First-principles data

transition-state theory on r2SCAN+rVV10 run on otherwise chlorine-covered silicon (001)-(2×1) surface, reaction GaCl3(g) → GaCl2* + Cl* (dissociative adsorption) at the two atoms of one dimer (bare Si and bare Si), surface cell area 2.36 nm² (remark: this method missed its lab check on barriers; the saddle may be that of another motion) finished: log10 r (r in s⁻¹ per free site), from the gas phase at 1 Torr and 600 °C = 4.2, log10 r (r in s⁻¹ per free site), from the gas phase at 1 Torr and 800 °C = 3.7, log10 r (r in s⁻¹ per free site), from the gas phase at 1 Torr and 1000 °C = 3.4, log10[k(400 °C)/s⁻¹], starting from the adsorbed state = 9.2, log10[k(600 °C)/s⁻¹], starting from the adsorbed state = 10.0, log10[k(800 °C)/s⁻¹], starting from the adsorbed state = 10.6